ordered TaAs0.75P0.25 (C2); r²SCAN; lattice constant a 4.829 Å; lattice constant b 11.62 Å; lattice constant c 4.829 Å
In3Ga3AsP4Sb (Pm); PET-OMat-S (machine-learned potential); shear modulus (Hill average) 32.62 GPa; Young's modulus (Hill average) 82.33 GPa; highest zone-centre vibration of the computed cell 317.6 cm⁻¹; energy of mixing from In3Ga3As5Sb and In3Ga3P5Sb in the Pm structure 2.970 meV/atom; Poisson's ratio (Hill average) 0.262; Vickers hardness (empirical estimate) 4.925 GPa
InBr3 (C2/m), sheet, 2 layers; PBE+D3(BJ); ionization potential 7.21 eV
Pt3Ni5Si8 (Pm), Pd_Ni (site 2 of 5), x_Pd = 20%; PBE; lattice constant a 5.402 Å; lattice constant b 3.481 Å; lattice constant c 11.75 Å; mean distance from the doped site to its 10 nearest neighbours 2.647 Å; change in volume per atom 2.606 %
α-CsReO4 (I41/amd), (001) surface plane, t_film = 14.7 Å; PBEsol; ionization potential 7.44 eV
Zn2SiO4 (Pbam), (010) surface plane, t_film = 4.7 Å; PBEsol; ionization potential 5.18 eV
sudburyite (PdSb) (P63/mmc), Sn substituting for Sb, 1 in 16; LDA; lattice constant a 4.061 Å; lattice constant c 5.525 Å; mean distance from the doped site to its 6 nearest neighbours 2.725 Å; change in volume per atom -0.303 %
Li2Al2Se3S (Pm); MACE-MPA-0 (machine-learned potential); bulk modulus 34 GPa
NiCu4Al5 (Cm), (010) surface plane, t_film = 6.1 Å; PBEsol; work function 4.71 eV
ordered Si0.5Ge0.5O2 (Cmmm), (100) surface plane, t_film = 12.3 Å; optB88-vdW (remark: doubtful: it includes the strain energy of another functional's geometry); surface energy 1.45 J/m²
Si2CGe (R3m), (11-20) surface plane, t_film = 3.4 Å; LDA; electron affinity 4.33 eV
TlGaSSe, Cd substituting for Tl in a sheet, 25% Cd; PBEsol (remark: doubtful); work function 5.57 eV
ordered AlP0.2As0.8 (R3m), neutral P_i, 30-atom host supercell, chemical potentials taken from the elemental phases; PBEsol+D3 (remark: doubtful: it includes the strain energy of another functional's geometry); defect formation energy 2.34 eV
MoSeTe (P63mc), nanosheet, 1L nanosheet; rSCAN (remark: doubtful: it includes the strain energy of another functional's geometry); energy of formation -0.50 eV per atom
ordered Sn0.3Ge0.3Si0.4 (R3m), P_Si (site 1 of 4), x_P = 25%; PBE (remark: doubtful); density of states within about 0.4 eV of the Fermi level 0.274 states/eV per atom
La2PtAu (Amm2); PBE; density of states within about 0.4 eV of the Fermi level 0.783 states/eV per atom
NbP (P-6m2); revPBE; density of states within about 0.2 eV of the Fermi level 0.252 states/eV per atom; mean Fermi velocity 3.162 10⁵ m/s
MnCoB4 (Pmm2), Ga_Co, sublattice concentration 1/4; PBEsol; density of states within about 0.4 eV of the Fermi level 0.383 states/eV per atom
CrVS4 (P-6m2), neutral Va_S (next to 3 V), supercell of 24 atoms; PBE+D3(BJ); mean outward shift of the defect site's first shell of neighbours 0.169 Å; largest shift of a host atom 0.426 Å
GaN, film with its surfaces parallel to the (001) planes, film thickness ~8 Å; PBEsol; electron affinity 4.41 eV
PtNiGeSi (Pmm2); WC; density of states within about 0.2 eV of the Fermi level 0.229 states/eV per atom; mean Fermi velocity 6.515 10⁵ m/s
MgTiB4 (P6/mmm), (11-20) surface plane, t_film = 6.0 Å; LDA; mean distance to the nearest neighbour 1.891 Å; distance between the film's outermost nuclei 4.857 Å; shortest distance between two atoms 1.597 Å
ordered Cs0.25K0.75Br (Im-3m), Se_Br, x_Se = 6.25%; WC; net spin moment of the cell 1 μB; largest spin moment on one atom 0.904 μB
half-Heusler MgCuSn, Al_Mg, sublattice concentration 1/8; AM05 (remark: doubtful: it includes the strain energy of another functional's geometry); substitution energy 0.24 eV
LuAl3O6 (R3); PBE0@PBE; calculated widest gap near the Fermi level 7.923 eV; calculated gap between filled and empty levels 7.923 eV
PtNi4 (C2/m); MACE-MPA-0 (machine-learned potential); volume 12.0 Å³ per atom
Cu3PAs (Pmm2); PBEsol; calculated band gap 0.00 eV
PbSe, film with its surfaces parallel to the (001) planes, about 9 Å thick, with magnesium in place of the outermost lead; LDA; work function 5.08 eV
Al4TeSeSO, nanosheet; r²SCAN; energy of formation -1.06 eV per atom
NaAlAsI (Fmmm); HSE06@PBE; calculated smallest direct gap 2.085 eV
AlN, nanosheet; PBEsol; electron affinity 2.44 eV
Zr2GaBi (Amm2), (010) surface, 5.9 Å film; PBE; density of states within about 0.2 eV of the Fermi level 1.095 states/eV per atom